Calculated properties

cubic trinickel aluminide (Ni3Al) (space group No. 221), S bound to the Ni vacancy, 8 Ni and 4 Al around the sulfur atom
functional: DFT-r2SCAN
remark: run without spin, though r2SCAN would give the crystal moments
energy quantum of the softest of the three localised sulfur vibrations with the host held fixed: 11 meV
S LVM energy (middle of 3 modes, fixed host): 25 meV
energy of the highest of the three local vibrational modes of S in a frozen host lattice: 25 meV

orthorhombic zirconium disilicide (ZrSi2) (space group No. 63), S(i) diffusion, equilibrium configuration S replacing Si (host Si ejected), highest transition state on the [100] path, 4 Si and 3 Zr nearest neighbours, Si sublattice displaced off ideal sites
functional: DFT-r2SCAN
energy quantum of the softest of the three localised sulfur vibrations with the host held fixed: 22 meV
S LVM energy (middle of 3 modes, fixed host): 26 meV
energy of the highest of the three local vibrational modes of S in a frozen host lattice: 29 meV